DFT results

- wurtzite BeO (space group No. 186), +1.8% [11-20]/[1-100] shear strain: Tersoff (force field) energy difference ΔE with respect to the unstrained lattice 1.376 meV per atom, shear component of the stress tensor 3.371 GPa
- orthorhombic Nb2PtSi2 (space group No. 71): PET-OMat-S (machine-learned potential) bulk modulus 201 GPa
- tetragonal AgK5O2Po (space group No. 123): AM05 hole conductivity effective mass (directional harmonic mean) 1.609 m_e
- monoclinic CdI3 (space group No. 5): DFT-HSE06 calculated energy gap 2.8 eV
- TiGaBr6 (space group R-3): DFT-HSE06 density of states N(E) averaged over approximately EF ± 0.2 eV 0.229 states/eV per atom
- trigonal Ge3Sn4 (space group No. 164): AM05 (remark: doubtful: it includes the strain energy of another functional's geometry) heat of formation 0.1 eV/atom
- Sc4P3S (space group Cmmm), -0.8% biaxial strain in the (100) plane: DFT-r2SCAN longest center-to-vertex distance in the Sc coordination polyhedron 2.671 angstrom, out-of-plane strain ε⊥ for the (100) orientation 0.463 %
- cubic CoFeGaRu (space group No. 216): DFT-HSE06 density of states N(E) averaged over approximately EF ± 0.2 eV 0.501 states/eV per atom, spin polarisation in the vicinity of the Fermi level -57.13 %, largest on-site spin moment 3.348 μB